PBE predicts that Pt7Au [Fm-3m] has a DOS within ~0.2 eV of E_F of 1.497 states/eV per atom. SCAN gives PtSc2Li [Fm-3m, no. 225] a DOS within ~0.2 eV of E_F of 0.761 states/eV per atom and an avg. Fermi velocity v_F of 2.264 10⁵ m/s. PBE+D3(BJ) predicts that CdI2-type platinum(IV) selenide (+1.5% shear, axes [1-100] and [0001]) has a DOS within ~0.2 eV of E_F of 0.246 states/eV per atom, an energy difference ΔE with respect to the unstrained lattice of 0.644 meV per atom and a shearing stress of 0.675 GPa. PBEsol predicts that CoFe2 [R32, no. 155] (ε_biax = -0.75% in the (0001) plane) has a DOS within ~0.2 eV of E_F of 1.400 states/eV per atom and an average in-plane stress (tensile positive) of -5.288 GPa. PBE gives Sn2Au [Fm-3m, no. 225] (lattice fixed to that of IrSn2) a DOS within ~0.2 eV of E_F of 0.468 states/eV per atom and an avg. Fermi velocity v_F of 9.889 10⁵ m/s. PBE gives InAuO2 [P3m1, no. 156] a DOS within ~0.2 eV of E_F of 0.422 states/eV per atom and an avg. Fermi velocity v_F of 2.342 10⁵ m/s. PBE gives HfZrW4 [F-43m] a DOS within ~0.2 eV of E_F of 0.431 states/eV per atom. LDA predicts that V2SbAsS6 [Cm, no. 8] (lattice fixed to that of V2PAsS6) has a DOS within ~0.2 eV of E_F of 0.630 states/eV per atom, a spin polarisation of the electronic states near the Fermi level of 73.95 % and a maximum spin magnetic moment on a single atom of 1.563 μB.